DFT results

ScAlN2 (R-3m); r2SCAN+rVV10; net magnetization 0.00 Bohr magnetons per atom
BaNiSn3 (I4mm); DFT-r2SCAN; ρ_ph(300 K) along the best-conducting direction (r2SCAN) 18.49 uOhm cm; r2SCAN electrical resistivity anisotropy ratio (max/min) 1.44; ρ_ph(77 K) from Ziman's formula with r2SCAN 4.00 uOhm cm; phonon-limited (1/ρ)(dρ/dT) at T = 300 K from r2SCAN 0.35 % per K; Drude momentum relaxation time at T = 300 K calculated with r²SCAN 13.5 fs; r2SCAN plasma frequency 4.19 eV
magnesium tungsten oxide (C2/m, monoclinic); r2SCAN+rVV10; formation energy from the elements -2.65 eV per atom [measured: MgWO4 (P2/c): formation enthalpy = -1516 kJ/mol (298 K)]
IrSi3P3 (P1, triclinic); r2SCAN+rVV10; net magnetization 0.00 Bohr magnetons per atom
ordered Cs0.5Na0.5F (Fm-3m, cubic); r2SCAN+rVV10; lowest optical phonon frequency -51 cm^-1
sodium digermanate (P21/c, monoclinic); DFT-r2SCAN; compression modulus 42 GPa
Hf2NCl2 (R-3m, rhombohedral); r2SCAN+rVV10; theoretical density 8.49 g/cm^3; energy relative to competing phases 65 meV atom⁻¹; cohesive energy of the solid 6.06 eV per atom; N(E_F) 0.21 per eV per atom
Tc3Mn (Pm-3m); DFT-r2SCAN; formation energy from the elements 0.06 eV per atom
LuZrSb (I4/mmm, tetragonal); r2SCAN+rVV10; net magnetization 0.00 Bohr magnetons per atom
LiMg2In (I4/mmm, tetragonal); DFT-PBE; theoretical density 3.29 g/cm^3; energy relative to competing phases 11 meV atom⁻¹; cohesive energy of the solid 1.88 eV per atom; N(E_F) 0.37 per eV per atom
Ba3SbF4 (Pbam, orthorhombic); r2SCAN+rVV10; calculated E_g 0.99 eV
molybdenum sulfide selenide (P-6m2, hexagonal); a calculation of effective masses (r2SCAN on HSE06+D3's structure, without spin-orbit coupling); highest hole effective mass in any crystal direction 12.48 m_e; vertical energy spacing from the valence band edge to the next band below 0.76 eV; closest approach in energy of the next band to the lowest conduction band in the vicinity of the CBM 0.93 eV; minimum energy spacing between the highest and second-highest valence bands near the band edge 0.70 eV
KNa2B3O6 (P21/c); DFT-r2SCAN; theoretical density 2.49 g/cm^3; energy relative to competing phases 14 meV atom⁻¹; cohesive energy of the solid 5.65 eV per atom
PbPo (Fm-3m); r2SCAN+rVV10; elastic shear modulus 25 GPa; modulus of elasticity in tension 63 GPa
KAsF6 (R-3m); r2SCAN+rVV10; net magnetization 0.00 Bohr magnetons per atom
Nb13Pt3 (Fm-3); DFT-r2SCAN; Fermi velocity (RMS average) 2.26 10⁵ m/s